Simulation summary

monoclinic NiCu2GeO4 (P2/m) by r2SCAN+U -> magnetic moment per atom 0.0 μ_B/atom
orthorhombic Ta2Zr6Hf2O21 (Ima2) by r2SCAN -> magnetic moment per atom 0.0 μ_B/atom